Simulation summary

A silicon–fluorine defect pair (Si(Zr)–F(O)) in monoclinic ZrO2 (charge -1, on the O site with 4 Zr at 2.15 to 2.27 Å, atom: Zr with 6 O at 2.01 to 2.22 Å and 1 F at 2.21 Å, 2.2 Å from the defect) was studied in r2SCAN ΔSCF (remark: such values missed their lab check, which had only other elements; less sure, as charge may have moved towards the hole), where its Zr 3d binding energy shift with respect to the pristine bulk equals -0.48 eV and its screening contribution to the Zr 3d binding-energy shift with respect to the pristine crystal equals -0.35 eV.

Within HSE06 ΔSCF, a Zr atom (bonded to 6 O at 2.03 to 2.29 Å and 1 H at 2.15 Å; bonded to the added H; 1.1 Å into the orthorhombic Hf0.5Zr0.5O2 from the interface) at interstitial H (charge -1; 0.4 Å into the amorphous SiO2 from the interface) in a stack of Hf0.5Zr0.5O2 (orthorhombic, (100) orientation) on SiO2 (amorphous) (remark: atoms' shifts narrowly missed their lab check; one small model of the interface; the alloy is an ordered stand-in) is found to have a Zr 3d CLS vs. the same atom with the defect absent of -0.44 eV.

Within HSE06 ΔSCF on r2SCAN geometries, a fluorine–aluminum defect pair (F(O)–Al(Zr)) in Hf1 O4 Zr1 (space group Pc) (polar orthorhombic phase, Hf and Zr in alternate (001) planes, charge -2, on the O site with 2 Zr at 2.04 to 2.16 Å and 1 Hf at 2.13 Å, atom: Zr with 6 O at 2.07 to 2.51 Å and 1 F at 2.47 Å, 2.5 Å from the defect) (remark: such values missed their lab check, which had only other elements) is found to have a Zr 3d binding energy shift with respect to the pristine bulk of -2.66 eV.